First-principles data

According to mBEEF, a (110) slab of MgMnAu2 [P4/mmm] (d_slab = 11.3 Å) has a calculated band gap E_g of 0.0 eV.
At the DFT-HSE06 level, a (10-11) slab of manganese monogermanide (MnGe) [P6/mmm] (d_slab = 10.8 Å) shows a DOS within ~0.2 eV of E_F of 0.302 states/eV per atom, a spin polarization ratio near the Fermi energy of -24.83 % and a highest spin moment of any atom of 3.953 μB.
At the MACE-MPA-0 (machine-learned potential) level, Ca3MgS4 [Cmmm] shows an arithmetic mean of the Voigt and Reuss shear moduli of 39.22 GPa, a Hill-averaged Young's modulus of 96.47 GPa, a Poisson's ratio ν_H in the Hill approximation of 0.230, a speed of sound (longitudinal, polycrystalline) of 6.590 km s⁻¹, a polycrystalline transverse sound velocity of 3.903 km s⁻¹ and a θ_D from elastic constants of 459.4 K.
According to DFT (LDA), Al5N3As2 [C2] has a directional harmonic mean hole mass ⟨1/m_h*⟩⁻¹ of 1.157 m0.
According to DFT-HSE06, the (010) surface of Pb4SnS2Se3 [Cm] (4.2 Å film) has an E_surf of 0.1 J/m2.
According to DFT-PBEsol, a (100) slab of TiFe2Co5 [I4/mmm] (d_slab = 5.8 Å) (remark: doubtful) has an E_surf of 2.6 J/m2.
According to DFT (LDA), the (100) surface of NaAg2AsO4 [I-42m] (9.9 Å film) (remark: doubtful: it includes the strain energy of another functional's geometry) has an E_surf of 0.7 J/m2.
According to EAM (force field), CoPtNi3 [R3m] (remark: without LO-TO splitting) has a highest Γ-point phonon frequency of 302 cm^-1.
At the rev-vdW-DF2 level, the (10-10) surface of Mg3PdGa2Al3 [P-62m] (17.8 Å film) shows a calculated band gap E_g of 0.0 eV.
According to DFT-r2SCAN, the (110) surface of Pt5Au [P4/mmm] (9.9 Å film) has a vacuum work function of 5.7 eV.
According to DFT-r2SCAN, a Pb substitutional on Al in WAlO4 [C2/m] (1-in-6 replacement) has a ΔE_sub of 7.7 eV.
At the sX-LDA level, a Zn substitutional on In (next to 1 In and 3 Te) in In2TeSe [P-6m2] (1-in-16 replacement) shows a calculated energy separation between the highest filled and lowest empty states of 0.000 eV.
According to DFT-r2SCAN, BaCa3Au2O4Cl2 [Pm] has a directional harmonic mean hole mass ⟨1/m_h*⟩⁻¹ of 3.186 m0, an arithmetic mean of the Voigt and Reuss shear moduli of 19.90 GPa, a Hill-averaged Young's modulus of 53.42 GPa, a mixing energy relative to Ba2AuO2Cl and Ca2AuO2Cl in the R-3m structure of 30.97 meV/atom, a Poisson's ratio ν_H in the Hill approximation of 0.343 and a speed of sound (longitudinal, polycrystalline) of 3.954 km s⁻¹.
At the r2SCAN+D3(BJ)-ATM level, an I substitutional on Te in Fr2ZnTe2 [C2/c] (1-in-12 replacement) shows a calculated max. energy gap near E_F of 2.173 eV and a calculated energy separation between the highest filled and lowest empty states of 0.000 eV.
At the DFT-HSE06 level, Zr2Cu2SiGeAs2 [P-4m2] shows a calculated band gap E_g of 0.0 eV.
At the SCAN+rVV10 level, Pd9Sn2Bi [P4/mmm] shows a DOS within ~0.4 eV of E_F of 0.354 states/eV per atom.